Computed values

formula; symmetry; system; theory; valence band maximum below the vacuum level [eV]
RuTaPb2O6(11-20) surface; R-3; slab thickness = 5.6 Å; r2SCAN; 4.20